{"formula": "tetragonal Ca3SbBrCl2", "sg": "P4/mmm, no. 123", "xc": "PBEsol", "formation enthalpy [eV per atom]": -1.87}
{"formula": "tetragonal Co2FePtNi2", "sg": "P4mm, no. 99", "xc": "PBEsol", "formation enthalpy [eV per atom]": 0.00}
{"formula": "tetragonal Ag6ZnGa", "sg": "P4/mmm, no. 123", "xc": "HSE06", "formation enthalpy [eV per atom]": -0.02}
{"formula": "triclinic Ca5MgIr2O12", "sg": "P1, no. 1", "xc": "r2SCAN", "formation enthalpy [eV per atom]": -2.31}